transition-state theory on r²SCAN+rVV10 predicts that Mo(CO)6 adsorbed on a full inhibitor layer of 1-hexyne (bound by BuCCH → C6H9* + ½ H2; 5.9 per nm²) on bare Mo(110) (1.54 nm² cell, gas at 10 Pa) (remark: not checked against measurements; with estimated vibrations) has a log10 of the equilibrium fractional coverage by the intact molecule at 250 °C, ignoring reactions of -9.9.

transition-state theory on rev-vdW-DF2//r²SCAN+rVV10 gives N,N-dimethylaniline adsorbed on amorphous SiO2 surface bearing 4.1 OH groups per nm² (1.45 nm² supercell, gas pressure 10 Pa) (remark: not checked against measurements; one patch of a glass that a learned potential made; the slab has a lower form) a log10 of the equilibrium fractional coverage by the intact molecule at 250 °C, ignoring reactions of -4.6.

transition-state theory on r²SCAN+rVV10 predicts that tris(cyclopentadienyl)lanthanum adsorbed on bare W(110) (1.13 nm² cell, gas at 10 Pa) (remark: crowded by its periodic images; the adsorbed molecule has a nearly broken bond) has a log10 of the equilibrium fractional coverage by the intact molecule at 250 °C, ignoring reactions of 0.0.

transition-state theory on optB88-vdW//r²SCAN+rVV10 predicts that trimethylgallium adsorbed on bare TiN(100) (1.16 nm² cell, gas at 10 Pa) (remark: not checked against measurements) has a log10 of the equilibrium fractional coverage by the intact molecule at 250 °C, ignoring reactions of -2.7.

transition-state theory on optB88-vdW//r²SCAN+rVV10 gives (1-ethyl-1,4-cyclohexadiene)(ethylbenzene)ruthenium adsorbed on a full inhibitor layer of butanethiol (bound by BuSH → C4H9S* + ½ H2; 5.7 per nm²), less one molecule per cell, on bare Ru(0001) (1.57 nm² cell, gas at 10 Pa) (remark: not checked against measurements; with estimated vibrations) a log10 of the equilibrium fractional coverage by the intact molecule at 250 °C, ignoring reactions of -5.8.

transition-state theory on rev-vdW-DF2//r²SCAN+rVV10 gives pyridine adsorbed on β-Si3N4(0001) with 6.0 OH and 6.0 NH per nm² (1.50 nm² cell, gas at 10 Pa) (remark: not checked against measurements; the slab has a lower form) a log10 of the equilibrium fractional coverage by the intact molecule at 250 °C, ignoring reactions of -5.4.

transition-state theory on rev-vdW-DF2//r²SCAN+rVV10 predicts that tetrakis(dimethylamido)hafnium adsorbed on a full inhibitor layer of trimethoxy(propyl)silane (bound by Si(nPr)(OMe)3 + H* → SiC5H13O2* + CH4O; 2.3 per nm²), less one molecule per cell, on hydroxylated m-ZrO2(-111) surface (4.5 bridging OH/nm²) (1.33 nm² supercell, gas pressure 10 Pa) (remark: not checked against measurements; with estimated vibrations) has a log10 of the equilibrium fractional coverage by the intact molecule at 250 °C, ignoring reactions of -6.2.

transition-state theory on r²SCAN+rVV10 gives MoO2Cl2 adsorbed on a full inhibitor layer of benzotriazole (bound by benzotriazole + OH* → C6H4N3* + H2O; 3.6 per nm²) on amorphous Al2O3 surface bearing 7.2 OH groups per nm² (1.11 nm² supercell, gas pressure 10 Pa) (remark: not checked against measurements; one patch of a glass that a learned potential made; the slab has a lower form; with estimated vibrations) a log10 of the equilibrium fractional coverage by the intact molecule at 400 °C, ignoring reactions of -9.6.